Computed values

Calculations on an O vacancy near the interface of amorphous Al2O3 on amorphous InGaZnO4 (2.4 Å into the amorphous InGaZnO4 from interface 1, at a site bonded to 2 Ga + 1 Zn) with HSE (remark: one site in one model; one charge is only metastable; the glass itself may hold the carrier; a nearby site is lower; a lower state of another sort isn't counted; not converged with the cell's size; a lower structure may be missing; this method missed its lab check; includes rebonding) yield a ΔQ (+2/0) of 17.6 amu^½ Å.
Calculations on a Ga antisite on the N site in hexagonal GaN (total magnetic moment 1 μB for q = -1 and 0 μB for q = -2) with HISS yield a ΔQ (-1/-2) of 1.76 amu^½ Å and a largest single-atom relaxation between charge states -1 and -2 of 0.10 Å.
With DD-r2SCAN, we obtain for a Ta interstitial defect in monoclinic HfO2 [#14] (total magnetic moment 1 μB for q = -2 and 0 μB for q = -3) (remark: one charge is never the lowest (negative U)) a ΔQ (-2/-3) of 6.04 amu^½ Å and a largest single-atom relaxation between charge states -2 and -3 of 0.36 Å.
Calculations on a H interstitial defect paired with a C interstitial defect in diamond cubic Si [#227] (total magnetic moment 0 μB for q = +1 and 1 μB for q = 0) with HISS yield a ΔQ (+1/0) of 1.81 amu^½ Å and a largest single-atom relaxation between charge states +1 and 0 of 0.31 Å.
Calculations on a Sb-on-Al substitution in α-Al2O3 (spin-polarized, total moment 1 μB at charge state -3 and 0 μB at charge state -4, not the lowest-energy structure but a metastable one at charge state -3) with HISS (remark: one charge is never the lowest (negative U); an unsure charge correction) yield a ΔQ (-3/-4) of 3.55 amu^½ Å and a largest single-atom relaxation between charge states -3 and -4 of 0.30 Å.
With HISS, we obtain for a substitutional Ag atom in α-Ge (total magnetic moment 1 μB for q = 0 and 2 μB for q = -1) (remark: the spin is unsure) a ΔQ (0/-1) of 2.39 amu^½ Å and a largest single-atom relaxation between charge states 0 and -1 of 0.11 Å.
Calculations on an O vacancy defect paired with a Ga vacancy defect in indium gallium zinc oxide (InGaZnO4) [#10] (ordered cation arrangement, O site bonded to 2 Ga and 2 Zn at 1.99 Å on average, net magnetization 1 μB (q = 0), 0 μB (q = -1)) with r²SCAN yield a ΔQ (0/-1) of 1.18 amu^½ Å and a largest single-atom relaxation between charge states 0 and -1 of 0.07 Å.
With HISS, we obtain for a Se-on-N substitution in beta-Si3N4 [#176] (N site surrounded by 3 Si atoms averaging 1.73 Å away, m_tot(q = +1) = 0 μB, m_tot(q = 0) = 1 μB, q = +1 not in its ground-state configuration) (remark: one charge is never the lowest (negative U)) a ΔQ (+1/0) of 4.82 amu^½ Å and a largest single-atom relaxation between charge states +1 and 0 of 0.77 Å.